{"compound": "Zr2CoS4", "space_group": "No. 8", "system": "(010) surface, 7.2 Å thick film", "method": "HSE06", "E_vac − E_VBM [eV]": 4.7}
{"compound": "RhPtCu2", "space_group": "No. 160", "method": "HSE06", "calculated bandgap [eV]": 0.0}
{"compound": "Pd8Sn", "space_group": "No. 139", "system": "(110) surface, 5.9 Å thick film", "method": "PBEsol", "specific surface energy [J m-2]": 1.9}
{"compound": "YbCuAl2", "space_group": "No. 12", "system": "Zr incorporated on the Yb sublattice (ZrYb) (20-fold site), on 1 of 9 sublattice sites", "method": "HSE06", "remark": "doubtful: it includes the strain energy of another functional's geometry", "substitution energy [eV]": 0.4}
{"compound": "RuNi4Al5", "space_group": "No. 12", "system": "(100) surface, 5.9 Å thick film", "method": "r2SCAN", "specific surface energy [J m-2]": 2.1}
{"compound": "RhAu8", "space_group": "No. 139", "method": "r2SCAN", "cell parameter a [Å]": 8.623, "lattice constant c [Å]": 4.135, "volumetric mass density [g/cm³]": 18.13, "average nearest-neighbor distance [Å]": 2.839, "shortest interatomic distance [Å]": 2.826}
{"compound": "AuAgIn", "space_group": "No. 156", "system": "neutral missing Au atom (VAu) (site 2 of 4), 48-atom simulation cell, with respect to the elemental phases", "method": "PBEsol", "formation energy E_f [eV]": 0.5}
{"compound": "Cd2ZnSeTe2", "space_group": "No. 36", "method": "Stillinger-Weber (force field)", "incompressibility [GPa]": 53}
{"compound": "RuFeIr4", "space_group": "No. 47", "system": "neutral missing Ir atom (VIr) (next to 1 Fe, 7 Ir and 4 Ru), 36-atom simulation cell", "method": "r2SCAN", "electronic density of states near the Fermi level (within about 0.4 eV) [states/eV per atom]": 0.959, "degree of spin polarisation around E_F [%]": -2.59, "maximum local spin moment [μB]": 3.118}
{"compound": "PtAu15", "space_group": "P-6m2", "system": "neutral Au vacancy (site 5 of 5), 32-atom cell, Pt-rich", "method": "HSE06", "remark": "doubtful: it includes the strain energy of another functional's geometry", "formation energy E_f [eV]": 0.6}
{"compound": "wurtzite-stannite Cu2HgGeS4", "system": "In incorporated on the Ge sublattice (InGe), on 1 of 4 sublattice sites", "method": "r2SCAN+SOC", "calculated largest energy gap near the Fermi level [eV]": 0.395, "calculated energy gap between occupied and unoccupied states [eV]": 0.000, "lab value": "undoped Cu2HgGeS4 (high-temperature orthorhombic, Pmn21): band gap = 1.6 eV"}
{"compound": "HfCoAl", "space_group": "P-62m", "system": "(10-10) surface, 11.8 Å film", "method": "SCAN+rVV10", "electronic density of states near the Fermi level (within about 0.2 eV) [states/eV per atom]": 0.801}
{"compound": "Ca2CuO3", "space_group": "No. 71", "system": "Mg incorporated on the Cu sublattice (MgCu), on 1 of 5 sublattice sites", "method": "HSE06", "substitution energy [eV]": -3.0}
{"compound": "RbLiCdTe2", "space_group": "No. 119", "method": "PET-OMat-S (machine-learned potential)", "average volume per atom [A^3/atom]": 34}
{"compound": "Au3In2Sb", "space_group": "Cmcm", "system": "(010) surface, 11.1 Å film", "method": "HSEsol", "remark": "doubtful", "electronic density of states near the Fermi level (within about 0.2 eV) [states/eV per atom]": 0.392}
{"compound": "SrCuBi", "space_group": "No. 129", "method": "PBEsol+D3", "remark": "doubtful: it includes the strain energy of another functional's geometry", "heat of formation [eV/atom]": -0.5}